Simulation summary

HSE06 run on Ir on Pt's site in free-standing monolayer 1T-PtSe2 (remark: such sites, shapes and spins missed their lab check) finished: nearest-neighbour Ir–Se distance in charge state -1 = 2.49 Å, Ir Bader charge, charge state -1 = 0.26 e
LDA run on Pca2₁ ZrO₂ with 6.25% Si on the cation sites, biaxially strained (-2%) (001) film, one Zr₃₀Si₂O₆₄ special quasi-random supercell, monodomain state, direction 1 the long axis and direction 3 the polar axis, with P measured from fluorite (remark: not checked against measurements) finished: stiffness matrix element C44 = 78 GPa, stiffness matrix element C55 = 62 GPa, stiffness matrix element C66 = 116 GPa
r²SCAN+rVV10 run on tetragonal P42/nmc phase of HfO₂ with P substituting on 12.5% of the cation sublattice, charge-balanced by vacancies on 3.12% of the cation sites, fully relaxed, single Hf₂₇P₄O₆₄ SQS (remark: the tetragonal cell is distorted, and is tetragonal only on average) finished: Bader charge of P (average) = 3.88 e, Bader charge of Hf (average) = 2.73 e, Bader charge of O (average) = -1.40 e
r2SCAN run on amorphous 4:2:3 indium-gallium-zinc oxide, Zn atom (bonded to 4 O; to 5 O without the defect; 3.30 Å from the defect) at an O vacancy (charge +2; the missing O was bonded to 3 In and 1 Ga; nearest metals In at 2.0 Å, In at 2.4 Å, In at 2.7 Å, Ga at 2.9 Å and In at 3.2 Å) (remark: such values missed their lab check; a learned potential made the glass) finished: ⁶⁷Zn quadrupole coupling C_Q (eQV_zz/h) = 21.1 MHz, quadrupolar asymmetry = 0.21
ωB97M-V without VV10//ωB97X-D3(BJ) run on gaseous CClI3, name: chlorotriiodomethane (remark: not checked against measurements) finished: isotropic static electronic polarizability = 19.0 Å^3
PBEsol + Boltzmann transport run on (100) facet of body-centred cubic Mo with 8.2 C atoms per 100 Å² placed on it at random and then annealed, configurational average (2 samples), supercell area A = 159 Å² (remark: the same calculation in r2SCAN missed its lab check; the bare face reconstructs in this cell) finished: 1 - p (0 for a specular surface) = 0.760, resistivity size-effect coefficient per surface, Δρ × t, thick-film limit = 9.32 μΩ cm nm
ωB97M-V//ωB97X-D3(BJ) run on gaseous SiH(SH), name: hydrido(sulfanyl)silicon finished: 2S+1 (ground state) = 1
r²SCAN+rVV10 run on SF₆ on H-covered Ru(0001) (θ_H = 1 ML, fcc hollows), adsorbed as the whole molecule, 0.99 per square nanometre finished: d_min(F_ads···Ru_surf), nonbonded = 3.56 Å, largest-magnitude change in S-F bond length on adsorption (signed) = 0.002 Å
r²SCAN+rVV10 run on wurtzite-type Al₀.₇₅Sc₀.₂₅N substituted with magnesium on 12.5% of the cation sites and compensating nitrogen vacancies on 4.17% of the nitrogen sites, fully relaxed, single Al₃₀Sc₁₂Mg₆N₄₆ SQS finished: average Born effective charge of N perpendicular to the c axis = -2.69 e, mean Z*_∥(N), parallel to c = -2.85 e
transition-state theory on RPBE with r²SCAN+rVV10's prefactor run on isolated Cu adatom at an Ge-alloyed B-type step edge on Cu(111) (Ge in alternate edge sites) (remark: the same calculation in r2SCAN+rVV10 missed its lab check on barriers; the added element's arrangement is assumed; the prefactor is assumed, and may be tenfold off; only a scale, as the barrier is under 3 kT) finished: step-edge exchange rate per path for adatom descent at 100 °C = 1.4e+11 s⁻¹, step-edge exchange rate per path for adatom descent at 250 °C = 3.1e+11 s⁻¹, step-edge exchange rate per path for adatom descent at 400 °C = 4.8e+11 s⁻¹
ωB97M-V/SMD//B3LYP-D4 run on H₃PO₄-induced splitting of the Si–N bond in a water-solvated silicon nitride cluster (Si(OH)F₂-NHSiH₃), 3 additional explicit H₂O, etchant at 1 mol L⁻¹, associative reaction path (remark: this method missed its lab check) finished: E_el(reactant complex) − E_el(separated reactants) = -44.3 kJ mol⁻¹, electronic energy of the first transition state (Si-O bond formation) relative to the separated reactants = -40.5 kJ mol⁻¹, electronic energy of the first intermediate (adduct) relative to the separated reactants = -57.2 kJ mol⁻¹, electronic energy of the second transition state (hydrogen transfer) with respect to the isolated reactants = -42.3 kJ mol⁻¹, ΔE_el(separated reactants → adduct IM2) = -77.2 kJ mol⁻¹, E_el(product complex) − E_el(separated reactants) = -98.1 kJ mol⁻¹
transition-state theory with Eckart tunneling on ωB97M-V//ωB97X-D3(BJ) run on the gas-phase insertion WF6 + SiH2 → W(SiH2F)F5 (remark: this method missed its lab check on rates; may be far slower at low pressure) finished: log10 of the per-collision reaction probability at 100 °C in the high-pressure limit = -5.3, log10 of the per-collision reaction probability at 200 °C in the high-pressure limit = -4.9, log10 of the per-collision reaction probability at 300 °C in the high-pressure limit = -4.6, log10 of the per-collision reaction probability at 400 °C in the high-pressure limit = -4.3
PBEsol ΔSCF on HSE06 geometries run on amorphous In₂O₃ capped with amorphous HfO₂, Hf atom (bonded to 6 O at 2.02 to 2.25 Å; 0.6 Å into the amorphous HfO2 from the interface) in a stack (remark: atoms' shifts narrowly missed their lab check; one small model of the interface; the frozen core made Hf's shifts 21% too large in test molecules) finished: ΔE_B(Hf 4f) referenced to the average line position inside the a-HfO₂ layer = -0.09 eV, initial-state ΔBE(Hf 4f) vs. mean line in the a-HfO₂ interior = -0.04 eV, final-state (relaxation) component of the Hf 4f chemical shift referenced to the mean peak position inside the amorphous HfO₂ = -0.05 eV
r²SCAN-D4/SMD//B3LYP-D4 run on aqueous-phase scission of the yttrium–oxygen bond in YCl₂(H₂O)-OY(OH)₂(H₂O) (a molecular model for Y₂O₃) by the F⁻ ion, plus 3 explicit H2O, etchant conc. 1 M, route beginning with attachment of the incoming group to the metal (remark: this method missed its lab check; includes the metal's uptake of water; the metal may hold too few waters; forms with a further bridge, which can be much lower, were left out) finished: ΔG_RC relative to isolated reactants (T = 25 °C) = -90.8 kJ mol⁻¹, relative Gibbs energy of TS1 (Y-F formation, 25 °C, separated reactants taken as zero) = -62.4 kJ mol⁻¹, intermediate free energy referenced to the free reactants (bond not yet broken, entering group other than water bonded to the metal, 25 °C) = -103.6 kJ mol⁻¹, ΔG‡(TS2) with respect to the separated reactants for Y–O bond scission at 25 °C = -57.3 kJ mol⁻¹, G_rel of the product complex (25 °C, reference: infinitely separated reactants) = -63.2 kJ mol⁻¹
HSE06 on r²SCAN geometries run on a-InGaZnO₄ (cooling rate 3 K/ps), O atom (bonded to 1 In and 2 Ga; 2.99 Å from the defect) at an O vacancy (charge 0; the missing O was bonded to 1 In and 2 Ga; nearest metals Ga at 1.7 Å, In at 1.9 Å, Ga at 2.4 Å, In at 3.3 Å and Ga at 3.4 Å) (remark: such values missed their lab check; a learned potential made the glass) finished: ¹⁷O NMR quadrupolar coupling parameter C_Q = 5.00 MHz
PBEsol ΔSCF on r²SCAN+rVV10 geometries run on clean (0001) surface of β-Si₃N₄, C atom (in C9H24HfN3; bonded to 3 H, C and Hf) of the adsorbed product of the step Hf(NEtMe)4 → Hf(NEtMe)3* + NEtMe*, surface coverage 0.67 nm⁻² (remark: its lab check passed, but had no case like this; the surface is metastable, as it has a lower form; the product may have lower forms) finished: C 1s BE (vs. E_vac of the adsorbate-free surface, one-point calibration to experiment) = 291.54 eV
rev-vdW-DF2 run on Rh substituting for one Ru atom at a depth of 4.3 Å in Al-terminated RuAl(100) finished: perpendicular height of rhodium measured from the outermost atoms of the clean surface = -4.30 Å, Rh displacement from the ideal lattice site = 0.00 Å, shortest Rh–Al distance = 2.59 Å, shortest Rh–Ru distance = 2.98 Å, atoms-in-molecules (AIM) charge of rhodium = -1.87 e, max. host atom displacement = 0.02 Å
r²SCAN on PBEsol geometries run on W (Im3̄m), tungsten interstitial at an edge dislocation with Burgers vector b = 1/2⟨111⟩, b = 1/2⟨111⟩, ξ ∥ ⟨112⟩, (110) glide plane, defect repeated periodically every 7.7 Å along the line (remark: this method missed its lab check; may not be converged with the cell's size) finished: dislocation binding energy E_b (E_b > 0 means attraction) = 9.47 eV
r²SCAN+rVV10 run on unsupported (011) nanosheet comprising 8 cationic layers of orthorhombic Pca21-Hf₀.₅Zr₀.₅O₂, c is the polar axis, cation planes alternate between Hf and Zr, per 1×2 cell of 75 Å²: 3 × F⁻ addition on the positive surface, 3 × O-to-F exchange on the negative surface (remark: not checked against measurements) finished: interplanar spacing of cation planes 1 and 2, indexed from the surface the polarization points toward = 1.484 Å, interplanar spacing of cation planes 2 and 3, indexed from the surface the polarization points toward = 1.901 Å, interplanar spacing of cation planes 3 and 4, indexed from the surface the polarization points toward = 1.710 Å, interplanar spacing of cation planes 4 and 5, indexed from the surface the polarization points toward = 1.764 Å, interplanar spacing of cation planes 5 and 6, indexed from the surface the polarization points toward = 1.768 Å, interplanar spacing of cation planes 6 and 7, indexed from the surface the polarization points toward = 1.825 Å
scalar-relativistic PBE0 run on single gas-phase pair of neutral Li and Kr atoms, lowest-energy electronic solution found, head-on encounter, energy as E_CM (remark: not checked against measurements) finished: r_min at 1000 eV = 0.2914 Å, r_min at 3000 eV = 0.1701 Å
a collision-limit estimate on CCSD(T)//PBE0-D3(BJ) run on gas-phase reaction HfH3 → HfH2 + H (remark: not checked against measurements) finished: maximum possible log10 k∞ at 200 °C, k∞ in s⁻¹ = -17.4, maximum possible log10 k∞ at 300 °C, k∞ in s⁻¹ = -11.6, maximum possible log10 k∞ at 400 °C, k∞ in s⁻¹ = -7.6
scalar-relativistic MP2 run on single gas-phase pair of neutral Fe and Te atoms, vs. E_cm, classical scattering on the repulsive part of V(r), lowest state found (remark: not checked against measurements; less sure, as one determinant describes the pair poorly) finished: σ_MT(E = 100 eV) = 4.39 Å², σ_MT(E = 300 eV) = 2.79 Å², σ_MT(E = 1000 eV) = 1.50 Å², σ_MT(E = 3000 eV) = 0.792 Å²
binary-encounter-Bethe (BEB) theory on Hartree-Fock orbitals with an ωB97M-V threshold run on gaseous V(SiH3)Cl3, name: trichloro(silyl)vanadium (remark: not checked against measurements; Hartree-Fock's electronic state may differ from DFT's) finished: σ_max (total electron-impact ionization) = 15.8 Å², electron energy at the ionization cross section maximum = 72 eV
HSE06-D3(BJ)//r²SCAN+rVV10 with a CCSD(T) cluster correction run on H/Ge(110) surface, H-covered everywhere but the reaction site, reaction BH3(g) → BH2* + H* (dissociative adsorption) at two bonded surface atoms (bare Ge and bare Ge), 1.36 nm² slab cell (remark: not checked against measurements) finished: adsorption energy before reaction (negative if bound) = -1.02 eV, ΔE_rxn from the separated reactants to the product = -1.39 eV
RPBE//r²SCAN+rVV10 run on H/Si(110) surface, H-covered everywhere but the reaction site, reaction Ga(C2H5)3(g) → Ga(C2H5)2* + C2H5* (dissociative adsorption) at two bonded surface atoms (bare Si and bare Si), 1.25 nm² slab cell (remark: not checked against measurements) finished: adsorption energy before reaction (negative if bound) = 0.13 eV, ΔE_rxn from the separated reactants to the product = -1.67 eV
RPBE on r²SCAN geometries run on Ti₅Si₃ (P6₃/mcm), Pt solute, chemical-potential range limited by precipitation of the pure elements or by vacancies forming spontaneously, without other compounds as competing phases (remark: not checked against measurements; a lower electronic state may exist) finished: activation energy for interstitial diffusion at equilibrium under Ti-rich conditions, referenced to the most stable site = 2.21 eV, activation energy for interstitial diffusion at equilibrium under Si-rich conditions, referenced to the most stable site = 1.48 eV
harmonic transition-state theory on rev-vdW-DF2 run on elementary step NH₃* + F* → NH₂* + HF* on Ni/Si-terminated NiSi(111) (remark: this method missed its lab check on barriers; a lower minimum than the products' lies just after the saddle) finished: log₁₀(k_−1/s⁻¹), reverse step, per site with θ = 1 for each reacting adsorbate, T = 300 °C = 11.8
LAK + Boltzmann transport with a constant mean free path run on NbReSi (P-62m), r2SCAN structure (remark: not checked against measurements) finished: Δρ_⊥/ρ_0 (orbital, averaged over three axes, Bλ = 100 T·nm) = 2.0 %, Δρ_⊥/ρ_0 (orbital, averaged over three axes, Bλ = 1000 T·nm) = 53 %, ordinary (orbital) longitudinal magnetoresistance averaged over three axes at a field–mean-free-path product of 100 T nm = 1.0 %, ordinary (orbital) longitudinal magnetoresistance averaged over three axes at a field–mean-free-path product of 1000 T nm = 21 %
r2SCAN run on monoclinic HfO2 (P21/c), As on O's site, charge +1, on the O site with 3 Hf at 2.04 to 2.14 Å (remark: such values missed their lab check, which had only other elements; the frozen core may make Hf's shifts 10 to 20% too large) finished: Hf 4f initial-state CLS (binding-energy scale, perfect-crystal reference) of one atom at a distance of 2.3 Å from the defect centre = -0.02 eV, Hf 4f initial-state CLS (binding-energy scale, perfect-crystal reference) of one atom at a distance of 2.4 Å from the defect centre = 0.14 eV, Hf 4f initial-state CLS (binding-energy scale, perfect-crystal reference) of one atom at a distance of 2.7 Å from the defect centre = 0.45 eV, Hf 4f initial-state CLS (binding-energy scale, perfect-crystal reference) of one atom at a distance of 3.2 Å from the defect centre = 0.16 eV
RPBE//r²SCAN+rVV10 run on TiN(111), with a full layer of O in the places of the next N, after adsorbing 12.9 F per nm², reaction 1/2 F2(g) → F(surface), lateral cell area of 0.93 nm² (remark: not checked against measurements; a rebuilt layer, which a real surface needn't reach) finished: cumulative average reaction energy up to this coverage, starting from zero = -3.26 eV, mean energy change of the reaction on going from 9.7 nm⁻² to this coverage = -2.91 eV
PBEsol run on B3 AlP, substitutional Y impurity at the Al site, charge-neutral (remark: from a small supercell, whose images affect the defect strongly) finished: Y self-force constant (same in all directions) = 10.6 eV/Å²
LDA run on rutile-type TiO₂, (110) film clamped to the lattice of SnO2, space group Ima2 (remark: not checked against measurements) finished: strain energy relative to the unstrained cell = 325.3 meV per formula unit, mean in-plane stress (positive for tension) = 19.1 GPa, imposed in-plane lattice strain via the basal cell edge (+ = tensile) = 3.80 %, in-plane strain imposed via lattice parameter c (positive = tensile) = 9.34 %